{"compound": "Pd2In3", "space_group": "P-3m1", "method": "r2SCAN + Boltzmann transport", "remark": "this method missed its lab check", "phonon-limited resistivity at 673 K (along a) [μΩ cm]": 17.7, "phonon-limited resistivity at 673 K (along c) [μΩ cm]": 27.1, "phonon-limited resistivity at 673 K (averaged over directions) [μΩ cm]": 20.0}
{"compound": "MoP", "space_group": "P-6m2", "method": "r2SCAN + Boltzmann transport", "remark": "this method missed its lab check", "phonon-limited resistivity at 673 K (along a) [μΩ cm]": 31.1, "phonon-limited resistivity at 673 K (along c) [μΩ cm]": 23.6, "phonon-limited resistivity at 673 K (averaged over directions) [μΩ cm]": 28.1}
{"compound": "L11 PtCu", "space_group": "R-3m", "method": "RPBE + Boltzmann transport", "remark": "the same calculation in r2SCAN missed its lab check", "phonon-limited resistivity at 673 K (along a) [μΩ cm]": 7.57, "phonon-limited resistivity at 673 K (along c) [μΩ cm]": 11.5, "phonon-limited resistivity at 673 K (averaged over directions) [μΩ cm]": 8.55}
{"compound": "delta-AuSn", "method": "r2SCAN with spin–orbit coupling + Boltzmann transport", "remark": "the same calculation in r2SCAN missed its lab check", "phonon-limited resistivity at 673 K (along a) [μΩ cm]": 26.9, "phonon-limited resistivity at 673 K (along c) [μΩ cm]": 37.3, "phonon-limited resistivity at 673 K (averaged over directions) [μΩ cm]": 29.6}